{"compound": "DyHg", "space_group": "Pm-3m", "system": "(110) face, slab thickness = 7.8 Å", "method": "DFT-PBEsol", "surface energy [J/m²]": 0.78}